Simulation summary

1. α-cristobalite SiO$_{2}$(101) with surface densities of 2.4 × 10^14 cm⁻² OSiMe3 and 2.4 × 10^14 cm⁻² OH, etch step (*O)Si(CH3)3 + HF(g) + HF(g) → (*O)SiF(CH3)2 + CH4(g) + HF(g) (HF replacing CH3, with a second HF as the proton's relay), lateral cell area of 1.63 nm²: HSE06-D3(BJ)//r²SCAN+rVV10 (remark: not checked against measurements; a better way to the gas may need less) combined desorption energy of the two gas-phase products 0.45 eV